First-principles data

crystal, space group, system, method, remark, result
wurtzite ZnO, P63mc, "Cu on Zn's site next to a vacancy of Zn, charge -2, spin 1/2, about Cs symmetry, nucleus: Zn with 4 O at 1.94 to 1.97 Å, 3.29 Å from the atom with the most spin", r2SCAN on HSE06 geometries, -, quadrupole coupling eQVzz/h of ⁶⁷Zn -1.53 MHz; net spin on the atom (in its Voronoi cell) 0.000 electrons
amorphous-phase InGaZnO4, -, "In atom (bonded to 6 O; to 5 O without the defect; 3.36 Å from the defect) at an O vacancy (charge +2; the missing O was bonded to 1 In, 1 Ga and 1 Zn; nearest metals Zn at 2.0 Å, Ga at 2.3 Å, In at 2.5 Å, Ga at 3.1 Å and Ga at 3.3 Å)", HSE06 on r2SCAN geometries, "such values missed their lab check, which had only other elements; a learned potential made the glass", quadrupole coupling C_Q of ¹¹⁵In 133 MHz
c-silicon, -, "(C_Si + Sb_Si) complex, charge 0, spin 1/2, about C3v symmetry, nucleus: Si with 3 Si at 2.34 Å and 1 Sb at 2.57 Å, 4.32 Å from the atom with the most spin, mean of 3 alike", DD-PBE0 on HSE06 geometries, the isotropic part lacks core polarization, isotropic ²⁹Si hyperfine coupling a -7.82 MHz; axial ²⁹Si hyperfine coupling b (A∥ = a + 2b) -3.96 MHz
"SiC (polytype 3C, space group F-43m, dopant As, Si-site dopant occupancy 3.12%, concentration 1.5×10²¹ cm⁻³)", -, "neutral dopants in a periodic supercell, undoped r2SCAN lattice parameters", r2SCAN meta-GGA, not checked against measurements, mean linear lattice strain if the cell were freed 0.098 %; linear lattice strain per dopant density 0.65 Å³; computed change in the band gap from the dopants' lattice strain alone 0.002 eV
CsCl-type TlMg, -, -, RPBE + Boltzmann transport with electron-phonon scattering, the same calculation in r2SCAN missed its lab check on Hall coefficients for a constant mean free path, ordinary weak-field Hall coefficient at 295 K (negative if electron-like) -0.620 ×10⁻¹⁰ m³/C; phonon-limited Hall mobility at 295 K 4.5 cm²/(V s)
amorphous SiO2 with 4.1 OH per nm², -, "reaction O-H* + HfCpCl3 → O-HfCl3* + CpH (HfCpCl3 = trichloro(cyclopentadienyl)hafnium) at a full inhibitor layer of acetic acid (bound by AcOH + OH* → C2H3O2* + H2O; 3.4 per nm²), less one molecule per cell,, 1.45 nm² cell", HSE06-D3(BJ)//r2SCAN+rVV10, not checked against measurements; one patch of a glass that a learned potential made; the slab has a lower form, "transition-state energy (relative to the separated reactants) 0.49 eV; activation barrier (from the adsorbed state) 1.45 eV; shift of the transition-state energy by the inhibitor (inhibited less uninhibited surface, each at its best site) 0.48 eV; reaction energy (from the separated reactants to the adsorbed products) -0.91 eV; reaction energy (from the separated reactants to the separated products) -0.63 eV"
shorted metal-ferroelectric-metal structure of Pca2_1 Hf0.5Zr0.5O2(001) with N-terminated NbN(111) as top and bottom electrodes, -, "film thickness 8 cation planes, ordered cation arrangement, misfit strain taken up by rock-salt NbN, sharp interfaces, no domain walls, P measured from cubic fluorite", HSE06 band edges on the r2SCAN+rVV10 line-up, this method missed its lab check; an electrode reconstructed, electron barrier (interface that the polarization points away from) 2.48 eV; electron barrier (interface that the polarization points toward) 3.90 eV; hole barrier (interface that the polarization points away from) 3.37 eV; hole barrier (interface that the polarization points toward) 1.95 eV
an isolated pair of neutral Be and Te atoms, -, "lowest electronic state found, spin-unrestricted", scalar-relativistic r2SCAN, -, expectation value of S² (0.125 Å apart) 2.00; expectation value of S² (0.15 Å apart) 0.00; expectation value of S² (0.2 Å apart) 0.00; expectation value of S² (0.25 Å apart) 0.00; expectation value of S² (0.3 Å apart) 0.00; expectation value of S² (0.35 Å apart) 0.00
the gas-phase reaction SnMe3(OEt) → SnMe3 + OEt, -, -, PBE0-D3(BJ), -, Sn-O distance to the leaving ligand in the reactant 1.985 Å; total Wiberg-Mayer bond order to the leaving ligand 0.69; relaxed force constant of the bond that breaks 294 N/m; Bader charge on the leaving ligand in the reactant -0.68 e; electronic dissociation energy to unrelaxed fragments 354 kJ/mol
monoclinic hafnia, -, "vanadium-on-Hf substitution, lowest formation energy configuration for each q", r2SCAN meta-GGA, not checked against measurements, "lowest principal value of the elastic dipole (positive if it expands the crystal) (charge +1, Fermi level at the valence band top) -13.7 eV; middle principal value of the elastic dipole (positive if it expands the crystal) (charge +1, Fermi level at the valence band top) -8.7 eV; highest principal value of the elastic dipole (positive if it expands the crystal) (charge +1, Fermi level at the valence band top) -2.2 eV"
amorphous In-Ga-Zn oxide (In:Ga:Zn = 2:2:1), -, "O atom (bonded to 2 In and 1 Zn; 2.53 Å from the defect) at interstitial H (charge -1; as H on metal; nearest metals In at 1.9 Å, In at 2.0 Å, In at 2.2 Å, Zn at 2.9 Å and Ga at 3.2 Å)", r2SCAN meta-GGA, such values missed their lab check; a learned potential made the glass; usually not the lowest form at this charge, quadrupole coupling C_Q of ¹⁷O 5.27 MHz; field-gradient asymmetry η 0.59
Ga-doped polar orthorhombic Hf0.5Zr0.5O2 (Pca2₁) with Ga on 6.25% of cation sites and charge-compensating vacancies on 1.56% of O sites, -, "(001) layer under equibiaxial strain of 0%, one Hf15Zr15Ga2O63 special quasi-random cell, domain-wall-free polarization reversal through the tetragonal phase", r2SCAN+rVV10, not checked against measurements, "switching barrier 45.4 meV per formula unit; energy of the reversed state relative to the start, with the dopants left in place 35.8 meV per formula unit; spontaneous polarization (half the charge switched along c) 45.0 μC/cm²"
monoclinic gallium(III) oxide, -, "(F_O + N_O) complex, charge +1, spin 1/2, on the O site with 3 Ga at a mean 1.91 Å and the O site with 3 Ga at a mean 1.87 Å, about C1 symmetry, nucleus: Ga with 4 O at 1.83 to 1.89 Å, 3.41 Å from the atom with the most spin", PBEsol on HSE06 geometries, the isotropic part lacks core polarization, isotropic ⁶⁹Ga hyperfine coupling a -9.66 MHz; axial ⁶⁹Ga hyperfine coupling b (A∥ = a + 2b) 0.45 MHz
polar orthorhombic ZrO2 (space group 29) with a cation-site Ce fraction of 6.25%, -, "in-plane lattice fixed to the polar phase's (111) plane at 0% biaxial strain, most stable orientation of this phase, one Zr30Ce2O64 special quasirandom structure", r2SCAN meta-GGA, not checked against measurements, shortest edge of the pseudocubic cell 5.102 Å; middle edge of the pseudocubic cell 5.128 Å; longest edge of the pseudocubic cell 5.302 Å
Ta(CH3O)5(ads) on Al3Ta(110) with Al termination, -, -, detailed balance with unit sticking on r2SCAN+rVV10//rev-vdW-DF2, "the same calculation in rev-vdW-DF2 missed its lab check on binding energies; some starts fell apart, so it may be short-lived", log10 of the desorption rate constant in s⁻¹ (200 °C) -19.1; log10 of the desorption rate constant in s⁻¹ (300 °C) -12.2; log10 of the desorption rate constant in s⁻¹ (400 °C) -7.4
the gas-phase dissociation SiH2Br2⁺ → SiHBr2⁺ + H, -, -, ωB97M-V//ωB97X-D3(BJ), not checked against measurements, dissociation energy at 0 K 1.06 eV
2H-WSe2 (space group P63/mmc) with Ta replacing 3.12% of the W atoms (5.0×10²⁰ cm⁻³), -, "ordered uncharged dopants in a bulk layered crystal, r2SCAN+rVV10-optimized lattice of the undoped material, spin-orbit effects ignored", TASK on r2SCAN+rVV10 geometries, the same calculation in HSE06 missed its lab check, optical effective mass along c (undoped host with as many holes in rigid bands) 1.17 m_e; optical effective mass perpendicular to c (undoped host with as many holes in rigid bands) 0.732 m_e
"the aqueous conversion of [ReO2(O2)(OH)(H2O)] (roughly octahedral, singlet, ligand bound by 2 O) to [ReO3(HO2)(H2O)] (trigonal bipyramidal, singlet, ligand bound by 1 O, protonated at O)", -, "balanced by liquid water; ligand, in any protonation state: peroxide", PBE0-D3(BJ)/SMD//B3LYP-D4 with no outer waters, not checked against measurements, standard Gibbs energy change at 25 °C 4.2 kJ/mol
gas-phase DEA channel Co(CO)(NO)(N2) + e⁻ → Co(CO)(N2)⁻ + NO, -, -, ωB97M-V//ωB97X-D3(BJ), not checked against measurements; spin-contaminated, thermochemical threshold energy at 0 K 0.98 eV
"hydroxylated m-ZrO2(-111), bridging OH coverage 4.5 nm⁻²", -, "reaction Zr(NMe2)4 → Zr(NMe2)3* + NMe2* (Zr(NMe2)4 = tetrakis(dimethylamido)zirconium) at a full inhibitor layer of (dimethylamino)trimethylsilane (bound by SiMe3(NMe2) + H* → SiC3H9* + C2H7N; 3.0 per nm²), simulation cell cross-section 1.33 nm²", optB88-vdW//r2SCAN+rVV10, "not checked against measurements; a higher saddle may lie on the way; from a constrained structure, not a true saddle", "transition-state energy (relative to the separated reactants) 2.71 eV; activation barrier (from the adsorbed state) 3.64 eV; shift of the transition-state energy by the inhibitor (inhibited less uninhibited surface, each at its best site) 4.14 eV"
gaseous Br2, -, name: bromine, PBE0-D3(BJ)//ωB97X-D3(BJ), not checked against measurements, vertical electron affinity 1.44 eV; adiabatic electron affinity 2.67 eV; anion vertical detachment energy 3.80 eV
a 3-atom Ag cluster on monolayer MoS2, -, unreacted with the surface, rev-vdW-DF2, the same calculation in r2SCAN+rVV10 missed its lab check, energy of the heaped or upright form less the flat-lying form -0.28 eV
dissociative attachment process e + MoClI → I + MoCl⁻ in the gas phase, -, -, ωB97M-V//ωB97X-D3(BJ), not checked against measurements; a ground state's spin is unsure, thermochemical threshold energy at 0 K 1.44 eV
gas-phase electron-impact dissociative ionization e + Hf(NCO)4 → Hf(NCO)3⁺ + NCO + 2e, -, -, r2SCAN-D4//ωB97X-D3(BJ), not checked against measurements, thermochemical threshold energy at 0 K 12.63 eV
interstitial O in amorphous In-Zn oxide (In:Zn = 1:3), -, "at a site where it rests at charge 0 as a peroxide ion, with O bonded to Zn at 1.95 Å, In at 2.21 Å, and O bonded to Zn at 1.95 Å, Zn at 2.06 Å", HISS, "a learned potential made the glass; not checked against measurements, and a related check on crystals missed; a single hole may be bound too weakly; one site in one model; includes a lasting rearrangement of the glass", effective correlation energy U -1.88 eV
gas-phase DEA channel BO(OH) + e⁻ → BO⁻ + OH, -, -, ωB97M-V//ωB97X-D3(BJ), not checked against measurements, thermochemical threshold energy at 0 K 3.55 eV
indium(III) arsenide, F-43m, "Zr_In at the ISF on the (111) plane, net charge +1, measured from its energy in the bulk on whichever side of the polar fault is lower in energy", PBEsol on rescaled r2SCAN geometries (VASP), not checked against measurements; uncertain by about 0.005 eV from the potential step across the fault, "site energy (0.4 Å from the fault's middle towards the cation face, in hexagonal stacking) -0.106 eV; site energy (3.1 Å from the fault's middle towards the anion face, in hexagonal stacking) -0.064 eV"
SiHI3* dissociation to SiHI2* and I* on NiSi(010) with mixed Ni/Si termination (indexed with b < a < c), -, -, harmonic transition-state theory on rev-vdW-DF2, this method missed its lab check on barriers; a bond is so stretched that an adsorbate may be little more than its pieces; a reactant or product has no intact minimum, "log10 of the backward rate constant in s⁻¹ (300 °C, per site at unit coverages) 11.0"
the gas-phase dissociative electron attachment e⁻ + In(vinyl) → In + C2H3⁻, -, -, B2GP-PLYP-D3(BJ)//ωB97X-D3(BJ), not checked against measurements, thermochemical threshold energy at 0 K 2.02 eV
regular gallium-oxygen bond near the interface of amorphous Al2O3 on amorphous InGaZn4O7, -, "0.3 Å into the amorphous InGaZn4O7 from interface 1, total charge 0, reaction: Ga-O + H2 → Ga-H + H-O", HISS, one path at one site in one model; an end point may not be fully relaxed; not checked against measurements, energy of the initial state relative to the neutral site alone and H2 in the gas 1.16 eV; energy of the transition state relative to the neutral site alone and H2 in the gas 2.30 eV
vacancy of S beside a vacancy of S in the same plane in free-standing monolayer WSSe (Janus 2H), -, -, r2SCAN+rVV10 + spin-orbit coupling, such values missed their lab check, transition level above valence band (0/-1) 1.39 eV; transition level below conduction band (0/-1) 0.19 eV; transition level relative to the vacuum level (0/-1) -4.04 eV
BN adsorbed on Al/Ir-terminated IrAl(110), -, -, rev-vdW-DF2, -, shortest bond from adsorbate B to surface Ir 2.01 Å; shortest bond from adsorbate B to surface Al 2.23 Å; shortest bond from adsorbate N to surface Al 2.13 Å; shortest bond from adsorbate N to surface Ir 2.14 Å; B-N bond length within the adsorbate 1.33 Å